Simulation summary

When the reaction CoCp(CO)2 → Co(C5H5)(CO)* + CO (CoCp(CO)2 = dicarbonyl(cyclopentadienyl)cobalt) at a full inhibitor layer of bis(dimethylamino)dimethylsilane (bound by SiMe2(NMe2)2 + H* → SiC4H12N* + C2H7N; 2.1 per nm²), less one molecule per cell, on OH-terminated amorphous SiO$_{2}$ (4.1 OH nm⁻²) (1.45 nm² cell) is calculated with r2SCAN+rVV10 (remark: one patch of a glass that a learned potential made; the reference layer relaxed to a lower form; the slab has a lower form), the d(Co–O) of the reacting pair at the TS is 2.11 angstrom and the d(Co–C) of the reacting pair at the TS is 2.68 angstrom.